## amorphous InGaZnO4 of low density (4.75 g/cm³), O atom (bonded to 1 In, 1 Ga and 1 Zn; 3.18 Å from the defect) at interstitial H (charge -1; as H on metal; nearest metals In at 1.7 Å, Zn at 2.8 Å, Ga at 3.6 Å and Ga at 3.8 Å)
DFT (r2SCAN) results
remark: such values missed their lab check; a learned potential made the glass; usually not the lowest form at this charge
¹⁷O QCC (C_Q): 5.31 MHz
quadrupole asymmetry parameter η: 0.34